DFT results

compound; space group; case; functional; remark; principal ¹⁸¹Ta HFCC (lowest in magnitude) [MHz]; ¹⁸¹Ta principal hyperfine constant of second-largest magnitude [MHz]; ¹⁸¹Ta hyperfine tensor principal value of largest magnitude [MHz]
beta-Ga2O3; C2/m, #12; substitutional Ta on the Ga site (Ta_{Ga}), charge +1, spin 1/2, on the Ga site with 6 O at a mean 2.00 Å, about Cs symmetry, nucleus: Ta with 6 O at 1.97 to 2.14 Å, part of the defect and with the most spin; hybrid DFT (HSE06); "transition-metal guests' couplings missed their lab check; sensitive to the k-mesh; much of the isotropic part may be the PAW potential's error; the PAW potential made test molecules' isotropic parts too large; rough, as it's sensitive to the k-mesh; the orbital term is left out, and may be large; the isotropic part lacks core polarization; in a test radical the isotropic part was over 25% off the all-electron value"; -103; -111; -330